Computed values

At the r2SCAN+rVV10 level, Y3NCl6 (P-1) shows a crystal density of 3.38 g/cm3, an energy relative to competing phases of 26 meV/atom and a cohesive energy per atom of 5.14 eV per atom.
According to r2SCAN+rVV10, CsHSO₄·H₂O (P2₁) has a crystal density of 3.20 g/cm3, an energy relative to competing phases of 12 meV/atom and a cohesive energy per atom of 4.02 eV per atom.
According to r2SCAN, MnSbTe (P2₁3) has a crystal density of 6.39 g/cm3 and a DOS at the Fermi level of 0.28 per eV per atom.
At the PBE level, CrCoB₂ (I4̄m2) shows a crystal density of 6.81 g/cm3, an energy relative to competing phases of 11 meV/atom, a cohesive energy per atom of 5.87 eV per atom and a DOS at the Fermi level of 0.37 per eV per atom.
At the PBE level, spinel HgCr₂Se₄ shows a crystal density of 6.39 g/cm3, an energy relative to competing phases of -15 meV/atom and a cohesive energy per atom of 3.15 eV per atom.
According to r2SCAN+U, Fe₄O₅ (P1) has a crystal density of 5.05 g/cm3, an energy relative to competing phases of 93 meV/atom and a DOS at the Fermi level of 0.06 per eV per atom.
According to r2SCAN+rVV10, La₄Zn₂Sb₅As₃ (Pmm2) has a crystal density of 6.80 g/cm3, a cohesive energy per atom of 4.12 eV per atom and a DOS at the Fermi level of 0.232 per eV per atom.
According to r2SCAN, Lu₂Ru₂O₇ (Fd3̄m) has a crystal density of 8.69 g/cm3, an energy relative to competing phases of -16 meV/atom and a cohesive energy per atom of 6.16 eV per atom.